DFT results

1. AlAsInP (space group Pmm2), under uniaxial strain of +3% in the [001] direction, other dimensions fixed: HSE06@PBE computed band gap 1.56 eV
2. CrIr (space group P4/mmm), constrained to the VIr lattice: r2SCAN+SOC computed band gap 0.00 eV